crystal, symmetry, method, E_form [eV/atom]
Cs6SI2Br2, "C2/m, No. 12", r2SCAN+rVV10, -1.67
Mg3NiPd2, "P4/mmm, No. 123", DFT-r2SCAN, -0.50
RbAg2Br3, Cmcm, r2SCAN+rVV10, -0.92
Ba2PtBi2, "C2/m, No. 12", r2SCAN+rVV10, -0.92
YbMgTl2, "Fm-3m, No. 225", DFT-r2SCAN, -0.35
MgZnTi2O6, R3, DFT-r2SCAN, -2.95
Y4Ag, "I4/m, No. 87", DFT-r2SCAN, -0.09
Sc6InAs2Te3, "C2/m, No. 12", DFT-r2SCAN, -1.26
Ag8Zn2Sn, "P2/m, No. 10", DFT-r2SCAN, 0.06
Ti5Ta2Pd, "Fmm2, No. 42", DFT-r2SCAN, -0.07
KTl2ScCl6, "R-3, No. 148", r2SCAN+rVV10, -1.97
RbLuNiO3, Cmcm, r2SCAN+U, -2.29
HfNb2In, "Imm2, No. 44", DFT-r2SCAN, -0.05
Ca2Pd4GaAs3, "P-4m2, No. 115", DFT-r2SCAN, -0.80
YAg6Al2, "P4/mmm, No. 123", DFT-r2SCAN, -0.17
Na3MgMn2O6, "P1, No. 1", r2SCAN+U, -2.17